DFT results

r2SCAN-D4//ωB97X-D3(BJ) predicts that the gas-phase dissociative electron attachment e⁻ + HfCl2(NMe2) → HfCl(NMe2)⁻ + Cl (remark: not checked against measurements) has a thermochemical threshold at 0 K of 4.89 eV.
TASK on r2SCAN geometries gives heavily doped InP (F-43m) with 1.56% substitution of P by Si ([Si] = 3.1×10²⁰ cm⁻³) (periodic dopant array, charge state q = 0, cell fixed to the undoped r2SCAN+rVV10 lattice, no SOC) (remark: not checked against measurements) a shift of the valence band maximum on doping, referenced to the host atomic cores of 0.114 eV, a Bloch character retained by the valence band edge of 83 %, a Si character at the top of the valence band of 5.6 %, a change in CBM energy due to doping, with the host atom cores as reference of 0.040 eV, a band-unfolding weight of the CBM state of 98 % and a silicon character of the conduction band edge of 0.3 %.
ωB97X-D3(BJ) gives gaseous RhI⁺ (quartet, cation of: rhodium monoiodide) (remark: a ground state's spin is unsure) a Rh–I distance of 2.506 Å.
r2SCAN+rVV10 gives interstitial Pt inside the layer in free-standing monolayer 2H-MoS2 (remark: the same atoms are lower as another defect; such values missed their lab check) a (2+/+) CTL above the VBM of -0.23 eV, a (2+/+) CTL below the CBM of 2.00 eV, a Fermi-level position of the +2/+1 charge-state transition, with the vacuum level as zero of -6.39 eV, a (+/0) CTL above the VBM of 0.78 eV, a donor ionization energy (+/0) of 0.99 eV and a Fermi-level position of the +1/0 charge-state transition, with the vacuum level as zero of -5.38 eV.